Rb3NiO2 (P42/mnm), Co_{Ni} center, 1 out of 4 | r2SCAN+rVV10 | ΔE_sub: -0.27 eV
NbPd2Al (P4/mmm), Si_{Al} center, 1 out of 8 | HSE | ΔE_sub: 0.93 eV
CaH2PbO2Br2 (Cm), N_{O} center (3-fold site), 1 out of 8 | r²SCAN | ΔE_sub: 5.00 eV
Cd2SSe (Pmm2), Ga_{Cd} center (site 5 of 6), 1 out of 16 | GGA-PBEsol | ΔE_sub: 0.69 eV
VMn3Te8, Ga_{Mn} center in a sheet, 1 out of 9 | BEEF-vdW (remark: doubtful: it includes the strain energy of another functional's geometry) | ΔE_sub: 0.58 eV
Au2Ag7 (P-62m), Pt_{Ag} center (11-fold site), 1 out of 21 | r²SCAN | ΔE_sub: -0.14 eV
ScAgZrSe4 (Imma), Lu_{Sc} center, 1 out of 4 | HSE | ΔE_sub: -0.24 eV
Yb5Ag3 (Fmmm), Ca_{Yb} center (9-fold site), 1 out of 20 | PET-OMat-S (machine-learned potential) | ΔE_sub: 0.12 eV
MoCu (P4/mmm), substitutional vanadium on the Mo site, 1 out of 16 | r²SCAN | ΔE_sub: -0.31 eV
Cd5Zn2Se7 (Cm), P_{Se} center (site 1 of 7), 1 out of 21 | HSE | ΔE_sub: 2.55 eV
CdGeN2 (I-42d), Zn_{Cd} center, 1 out of 10 | GGA-PBEsol | ΔE_sub: -0.64 eV
L10 NiFe (P4/mmm), substitutional vanadium on the Fe site, 1 out of 16 | r²SCAN (remark: doubtful) | ΔE_sub: -0.14 eV
Pd3Bi2S2 (C2/m), Mn_{Pd} center (site 2 of 3), 1 out of 12 | GGA-PBEsol | ΔE_sub: 0.32 eV
rocksalt PbSe, Ni_{Pb} center, 1 out of 16 | GGA-PBEsol | ΔE_sub: 2.16 eV
GeSi15 (R3), P_{Si} center (site 5 of 7), 1 out of 30 | PET-MAD-S 1.6 (machine-learned potential) | ΔE_sub: -0.35 eV
BaLaTe2 (R-3m), P substituting for Te, 1 in 14 | r2SCAN+SOC | ΔE_sub: 0.35 eV